amorphous HfO<sub>2</sub> with 6.7 OH groups/nm², C atom (in CH3Cl2Si; bonded to 3 H and Si) of reacted SiMeCl3 (split into CH3Cl2Si (on O) and Cl (on Hf)), at a coverage of 0.84/nm² by PBEsol ΔSCF on r2SCAN+rVV10 geometries (remark: not checked against measurements; one small patch, and a learned potential made the glass; other products may be lower) => core-level C 1s binding-energy shift (relative to C bonded to 3 H and Si in gaseous SiMeCl3) -1.92 eV